Simulation summary

Formula, Case, Theory, Remark, Result
gaseous HfCp(NH2)2, name: diamido(cyclopentadienyl)hafnium, binary-encounter-Bethe (BEB) theory on G0W0 levels//ωB97X-D3(BJ), not checked against measurements, total ionisation cross section σ_ion for 50 eV electrons 23.1 Å²; total ionisation cross section σ_ion for 70 eV electrons 23.9 Å²; total ionisation cross section σ_ion for 100 eV electrons 23.0 Å²; total ionisation cross section σ_ion for 200 eV electrons 18.0 Å²; total ionisation cross section σ_ion for 500 eV electrons 10.4 Å²; total ionisation cross section σ_ion for 1000 eV electrons 6.30 Å²
reaction Ru(Me-amd)2(CO)2* → Ru(Me-amd)2(CO)* + CO* on Ru(0001) precovered with 5.0 CH3 per nm², "1.59 nm² cell, Me-amd: N,N'-dimethylacetamidinate", RPBE//rev-vdW-DF2, "the reactant is unbound in this method, so this means little", activation energy from the adsorbed reactant 0.51 eV